With PBEsol on HSE06 bands + SOC, we obtain for wurtzite beryllium oxide a directionally averaged electron mobility at room temperature of 451.4 cm2/V·s, an ab-plane electron mobility μ_e at room temperature of 444.0 cm2/V·s, an electron mobility along the c axis at room temperature of 466.4 cm2/V·s, a directionally averaged electron mobility in the plane of the applied strain at room temperature of 455.2 cm2/V·s and an out-of-plane electron mobility at room temperature under in-plane strain of 444.0 cm2/V·s.

With PBEsol on HSE06 bands + SOC, we obtain for SrCaSi (P42/mmc, No. 131) a directionally averaged electron mobility at room temperature of 87.91 cm2/V·s, an ab-plane electron mobility μ_e at room temperature of 87.29 cm2/V·s, an electron mobility along the c axis at room temperature of 89.14 cm2/V·s, a p-type carrier mobility at room temperature (orientational average) of 36.62 cm2/V·s, a μ_h (⊥ c, 300 K) of 26.05 cm2/V·s and a c-axis hole mobility at room temperature of 57.75 cm2/V·s.